Simulation summary

[r2SCAN+rVV10] bare, unpassivated (001) surface of the monoclinic polymorph of HfO2, N atom (bonded to 2 C and Hf, and to Hf of the surface; N-C 1.47 to 1.48 Å, N-Hf 2.52 Å, N-surface Hf 2.18 Å) of intact adsorbed HfCp(NMe2)3, coverage 0.95 × 10¹⁴ cm⁻² (remark: the surface is metastable, as it has a lower form; partly dissociated, with a bond stretched by over 18%; a bond of the surface opens): z − z(top heavy atom of the adsorbate-free surface) = 1.1 Å
[r2SCAN+rVV10] (2×2) phase of fcc-site O on Ir(111) at 1/4 ML coverage, O atom (bonded to C; O-C 1.18 Å; one of 2 alike) of intact adsorbed dicobalt hexacarbonyl tert-butylacetylene, coverage 0.98 × 10¹⁴ cm⁻² (remark: at best metastable, as a reacted form is lower): z − z(top heavy atom of the adsorbate-free surface) = 1.4 Å
[r2SCAN+rVV10] adsorbate-free β-Si3N4(0001), O atom (in C5MoO5; bonded to C, and to Si of the surface; O-C 1.27 Å, O-surface Si 1.84 Å) of reacted Mo(CO)6 (split into C5MoO5 (on N and Si) and CO (on N and Si)), coverage 0.67 × 10¹⁴ cm⁻² (remark: the surface is metastable, as it has a lower form; other products may be lower): z − z(top heavy atom of the adsorbate-free surface) = 0.9 Å